## amorphous InGaZnO4 (cooled at 270 K/ps), O atom (neighbours Zn at 1.85 Å (which has 4 O), Ga at 2.05 Å (6 O), In at 2.07 Å (6 O), Zn at 2.10 Å (6 O); H at 2.22 Å; 2.22 Å from the defect) at interstitial H (charge -1; as H on metal; nearest metals Ga at 1.5 Å, Zn at 2.5 Å, In at 2.6 Å, Zn at 2.9 Å and In at 3.3 Å)
r2SCAN results
remark: not checked against measurements; a learned potential made the glass; usually not the lowest form at this charge; without the cell's charged background, about 0.2 eV higher per unit of positive charge; with the core hole its sign may differ
initial-state oxygen 1s core-electron binding energy minus its mean value in the film without defects: -0.55 eV
initial-state O 1s core-level shift (CLS) from the same atom's binding energy in the pristine structure: -0.72 eV

## dissociation of adsorbed CO into adsorbed C and O atoms on Mo(110) with 7.1 preadsorbed CO per nm², 1.12 nm² cell
optB88-vdW//rev-vdW-DF2 results
remark: the same calculation in rev-vdW-DF2 missed its lab check on clean surfaces' barriers; the barrier may be too high, as the path starts above the reactants' lowest state
transition-state energy relative to the adsorbed reactant: 1.24 eV
difference in gas-referenced transition-state energy between the covered and clean surfaces (covered − clean): 0.68 eV

## acidic Ga–P hydrolysis (cluster: Ga(OH)₂(H₂O)-PH₂, model for: GaP, etchant: aq. H₃O⁺), 6 further explicit waters, etchant at 1 mol/L, hydrolysis
PBE0-D3(BJ)/SMD//B3LYP-D4 results
remark: this method missed its lab check; the metal has fewer neighbors than in many solids, so may react far more easily than its film; the metal may hold too few waters; ωB97M-V's barriers on metals are below measured ones
overall free-energy barrier ΔG‡ (25 °C, largest climb from the reactants or any earlier minimum): 59.8 kJ/mol
base-10 logarithm of the per-bond Eyring rate in s⁻¹ at 25 °C and an etchant concentration of 1 mol L⁻¹: 2.3

## NH adsorbed on the Ir (111) facet
rev-vdW-DF2 results
Bader net charge Q_ads: -0.52 e
adsorbate-induced work function change, one adsorbate per 1.03 nm²: -0.40 eV
wavenumber of the stiffest harmonic adsorbate mode: 3380 cm⁻¹

## AlN (wurtzite), B content 4.17% of cation sites, stress-free, one quasi-random Al46B2N48 cell
LDA results
√(C33^D/ρ): 11.07 km s⁻¹

## hydrogen interstitial defect in a-In-Ga-O, In/Ga = 2/1, charge +1, as a hydroxyl whose O is bonded to In at 2.18 Å, Ga at 2.24 Å, In at 2.25 Å, with the next O 2.02 Å from H
r2SCAN results
remark: a learned potential made the glass; this method's wavenumbers just missed their lab check
ν_O-H (harmonic): 3476 cm⁻¹
d(O–H): 0.979 Å
Bader charge of H: 0.60 e

## (0001) surface of AlN with three quarters of the outermost aluminum atoms bonded to OH and the remainder to H₂O, band of the O-H stretch of hydrogen-bonded OH bonded to Al (one mode per cell), 1.0 nm² cell
rev-vdW-DF2 results
remark: the slab has an unscreened polarization field
bond length averaged over the stretching bonds: 0.981 Å

## bare Ru(0001) slab, N atom (bonded to 3 H, and to Ru of the surface) of intact adsorbed NH3, coverage 0.99 per nm²
PBEsol ΔSCF on r2SCAN+rVV10 geometries results
N 1s XPS peak position on a Fermi-referenced binding-energy scale calibrated with one measured line: 399.86 eV